r2SCAN+rVV10 predicts that the Pnma dinickel silicide (101)/Pnma strontium hafnate (001) interface (remark: this method failed a lab check: work of separation) has a work of separation (WoS) of 1.54 J/m2.
r2SCAN+rVV10 gives the P4/mmm TaRu(101)/Pnnm platinum dioxide (100) interface a shortest film–substrate distance of 1.88 angstrom and an interface dipole potential step ΔV of -2.28 eV.
r2SCAN+rVV10 predicts that the Pm-3m YPd₃(110)/Pm-3m ScPt(110) interface has a work of separation (WoS) of 3.37 J/m2, a shortest film–substrate distance of 2.49 angstrom and a CPD of 0.748 eV.
r2SCAN+rVV10 gives the Pnma barium hydride (100)/P31c germanium nitride (10-10) interface a work of separation (WoS) of 1.76 J/m2, a shortest film–substrate distance of 1.57 angstrom and an interface dipole potential step ΔV of -1.14 eV.
r2SCAN predicts that GdPt2Si2 [P4/nmm] has a compression modulus of 165 GPa.
r2SCAN+rVV10 with HSE06 band edges gives Fd-3m zinc gallate (100)/Ibam silicon diselenide (010) a VBO (ZnGa₂O₄ − SiSe₂) of -2.73 eV and a CBO (ZnGa₂O₄ − SiSe₂) of -0.963 eV.
r2SCAN+rVV10 with HSE06 band edges predicts that I-42m NiSi₃P₄(102)/P4₂/nmc hafnium oxide (100) has a VBO (NiSi₃P₄ − HfO₂) of 4.88 eV and a CBO (NiSi₃P₄ − HfO₂) of -0.516 eV.
r2SCAN+rVV10 gives Cmcm TiSi2(010) on Pbca ZnSb(100) (remark: this method failed a lab check: work of separation) a work of separation (WoS) of 1.69 J/m2.
r2SCAN+rVV10 with HSE06 band edges gives P4₂/mnm tin dioxide (110)/Pn-3m SiC₂N₄(100), fit 2 a VBO (SnO₂ − SiC₂N₄) of -1.70 eV and a CBO (SnO₂ − SiC₂N₄) of -4.41 eV.
HSE06 with r2SCAN's spin-orbit shift predicts that monolayer calcium hydroxide stacked on monolayer antimony triiodide has a calculated bandgap of SbI₃ of 2.42 eV and a calculated bandgap of Ca(OH)₂ of 5.13 eV.
r2SCAN+rVV10 gives the R-3m RbTmO₂(0001)/F-43m gallium arsenide (100) interface a work of separation (WoS) of 0.318 J/m2, a shortest film–substrate distance of 3.70 angstrom and an interface dipole potential step ΔV of -2.41 eV.
r2SCAN+rVV10 gives the Fm-3m sodium fluoride (100)/F-43m TmNiSb(110) interface, fit 2 a work of separation (WoS) of 0.664 J/m2, a shortest film–substrate distance of 2.23 angstrom and an interface dipole potential step ΔV of -2.56 eV.